DFT results

We ran DFT-r2SCAN on Co migration by the interstitial mechanism in Ga2O3 (C2/m) (β-phase, charge +1, unpaired electrons: 2) and found that its migration barrier along [0 1 0] is 0.15 eV, its upper bound on the migration barrier in the (0 0 1) plane is 1.34 eV and its activation barrier for 3D migration (upper bound) is 1.43 eV.
We ran DFT-HSE06 on O vacancy migration in HfO2 (monoclinic, charge state +2) (remark: not checked against measurements) and found that its migration energy for a single jump over the shortest distance (2.53 Å) is 0.80 eV.
When Zn migration by the vacancy mechanism in Zn4Te3Se (P-43m) (charge: 2, path: the easiest) is calculated with HSE06 on a learned potential's paths, the migration energy ΔE_m is 1.15 eV.
We ran RPA+ on r²SCAN's orbitals on N vacancy migration in AlN (wurtzite, charge state +3) (remark: not checked against measurements) and found that its migration energy for a single jump over the shortest distance (3.07 Å) is 3.02 eV.
When Hf hopping between interstitial positions in Ge (diamond-cubic, charge state +2, unpaired electrons: 2) is calculated with RPA+ on HSE06's orbitals (remark: The program warned of gap_may_close), the migration barrier in all three dimensions is 1.65 eV.
We ran DFT-r2SCAN on In hopping between interstitial positions in SnO (P4/nmm) (tetragonal, charge state +1) and found that its migration energy in the (0 0 1) plane is 0.51 eV and its activation barrier for 3D migration (upper bound) is 1.37 eV.
When Co hopping between interstitial positions in Si2N2O (orthorhombic, charge state 0, unpaired electrons: 1) is calculated with CCSD(T) embedded in RPA+ (remark: The region's orbitals weren't clearly set apart from the rest in both structures, so the two regions may not be alike; The program warned of embedding_open_shell_cut; this method missed its lab check), the migration barrier along [0 0 1] is 0.68 eV.
When Cl migration by the interstitial mechanism in Sc2O3 (bixbyite, charge -1) is calculated with DFT-r2SCAN (remark: In r2SCAN a form with the displaced host atom further from the guest, or the host further rearranged, lies up to 0.6 eV below the lowest compact form; this method missed its lab check), the migration barrier in all three dimensions is 1.77 eV.
When Zn hopping between interstitial positions in Y2O3 (bixbyite, charge state 0) is calculated with DFT-HSE06 (remark: In r2SCAN a form with the displaced host atom further from the guest, or the host further rearranged, lies up to 0.4 eV below the lowest compact form; this method missed its lab check), the migration barrier in all three dimensions is 0.30 eV.
When migration of the Mn_Au–V_Au pair in Au (Fm-3m) (fcc) is calculated with DFT-r2SCAN, the energy barrier for three-dimensional migration is 0.66 eV, the highest saddle-point energy for solute jumps is 0.66 eV, the Q (diffusion) is 1.06 eV, the energy required to form a vacancy is 0.46 eV and the E_b (solute–vacancy, positive = attractive) is 0.05 eV.
We ran CCSD(T) embedded in RPA+ on Al hopping between interstitial positions in SiO2 (α-quartz, charge state +3) (remark: this method missed its lab check) and found that its migration barrier along [0 0 1] is 0.18 eV.
We ran HSE06 on a learned potential's paths on Al migration by the interstitial mechanism in GaAlP2 (I-42d) (charge: 3, path: the easiest) and found that its migration energy ΔE_m is 1.29 eV.